Simulation summary

crystal; space group; theory; result
tetragonal YbU₂ON₂; I4/mmm, No. 139; PBEsol, quasi-harmonic to first order; "PBEsol coefficient of linear thermal expansion (CLTE) at 300 K, averaged over the three axes 6.9 ppm/°C; DFT-PBEsol average linear TEC in the range 300–1000 K 8.0 ppm/°C; Grüneisen γ (PBEsol, 300 K) 1.42; PBEsol thermal pressure coefficient at 300 K 3.91 MPa/K"
rhombohedral LiNO₃; R3̄c, No. 167; PBEsol, quasi-harmonic to first order; "PBEsol coefficient of linear thermal expansion (CLTE) at 300 K, averaged over the three axes 47.1 ppm/°C; Grüneisen γ (PBEsol, 300 K) 1.87; PBEsol thermal pressure coefficient at 300 K 5.13 MPa/K; αa at 300 K (PBEsol) 32.3 ppm/°C; αb (300 K, PBEsol) 32.3 ppm/°C; PBEsol thermal expansion coefficient of lattice parameter c at T = 300 K 76.6 ppm/°C"
orthorhombic NiBe₃Al₂; Cmcm, No. 63; PBEsol, quasi-harmonic to first order; "PBEsol coefficient of linear thermal expansion (CLTE) at 300 K, averaged over the three axes 12.5 ppm/°C; DFT-PBEsol average linear TEC in the range 300–1000 K 14.8 ppm/°C; Grüneisen γ (PBEsol, 300 K) 1.61"
tetragonal K₃W₄O₁₂; P4/mmm, No. 123; PBEsol, quasi-harmonic to first order; "PBEsol coefficient of linear thermal expansion (CLTE) at 300 K, averaged over the three axes 4.7 ppm/°C; DFT-PBEsol average linear TEC in the range 300–1000 K 6.0 ppm/°C; Grüneisen γ (PBEsol, 300 K) 1.20"
TlAgCdSe2; P2/m; PBEsol, quasi-harmonic to first order; "PBEsol coefficient of linear thermal expansion (CLTE) at 300 K, averaged over the three axes 25.8 ppm/°C; Grüneisen γ (PBEsol, 300 K) 1.92; PBEsol thermal pressure coefficient at 300 K 3.02 MPa/K"
cubic Li₂RhPb; F4̄3m, No. 216; PBEsol, quasi-harmonic to first order; "PBEsol coefficient of linear thermal expansion (CLTE) at 300 K, averaged over the three axes 15.7 ppm/°C; DFT-PBEsol average linear TEC in the range 300–1000 K 17.0 ppm/°C; Grüneisen γ (PBEsol, 300 K) 1.51; PBEsol thermal pressure coefficient at 300 K 3.56 MPa/K"
rhombohedral Ca₂Zn₂HfN₄; R3̄m, No. 166; PBEsol, quasi-harmonic to first order; "PBEsol coefficient of linear thermal expansion (CLTE) at 300 K, averaged over the three axes 12.2 ppm/°C; DFT-PBEsol average linear TEC in the range 300–1000 K 13.5 ppm/°C; Grüneisen γ (PBEsol, 300 K) 2.02; PBEsol thermal pressure coefficient at 300 K 5.49 MPa/K"
orthorhombic Lu₂Se₃; Fddd, No. 70; PBEsol, quasi-harmonic to first order; "PBEsol coefficient of linear thermal expansion (CLTE) at 300 K, averaged over the three axes 10.8 ppm/°C; DFT-PBEsol average linear TEC in the range 300–1000 K 11.1 ppm/°C; Grüneisen γ (PBEsol, 300 K) 0.96; PBEsol thermal pressure coefficient at 300 K 1.47 MPa/K"